Rb2KIrO6 (Fm-3m, no. 225) by DFT (r2SCAN) => V/N 17.3 A^3/atom
Bi2Nb3Te5 (I-43m, no. 217) by hybrid DFT (HSE06) => computed minimum direct band gap 1.04 eV
(CNCl)4(CCl4) (P-4, no. 81) by r2SCAN+rVV10 => net magnetization 0.00 μB per atom
Mn4Ni4SnAs3 (Pm, no. 6) by DFT (r2SCAN) => density 7.65 g cm⁻³, cohesive energy Ec 3.93 eV/atom, DOS at the Fermi level 0.28 per eV per atom
U2PtC2 (I4/mmm, no. 139) by DFT (r2SCAN) => maximum atomic magnetic moment μ_max 1.32 μ_B, magnetisation μ0M 0.47 T, modulus of the electron spin polarization P(EF) 35 %, magnetic energy difference ΔE = E_other − EFM (lowest-energy other order) 32 meV per magnetic atom
PbBiSbTe4 (R3m, no. 160) by DFT (r2SCAN) => density 7.11 g cm⁻³, energy relative to the most stable decomposition products 5 meV per atom, cohesive energy Ec 2.67 eV/atom
Sr2EuSnS4 (Cmmm) by DFT (r2SCAN) => net magnetization 0.88 μB per atom
TlGeCl3 (P63, no. 173) by DFT (r2SCAN) => computed VBM–CBM gap 3.59 eV
cryolite-type Na3ScCl6 by DFT (r2SCAN) => net magnetization 0.00 μB per atom
Rh3Sb (Pm-3m, no. 221) by DFT (r2SCAN) => V/N 15.1 A^3/atom
ScNi2As (P63/mmc, no. 194) by DFT (r2SCAN) => ΔHf -0.69 eV/atom
FeVO3 (R-3) by r2SCAN+U => magnetic energy difference ΔE = E_other − EFM (lowest-energy other order) -182 meV per magnetic atom